Computed values

Q: What does r2SCAN meta-GGA give for neutral v_N in BaC₂N₂S₂ (C2/c, No. 15) (calculated in a cell of 28 atoms)?
A: The net magnetic moment of the simulation cell (spin only) is 1 μ_B and the highest spin moment of any atom is 0.339 μ_B.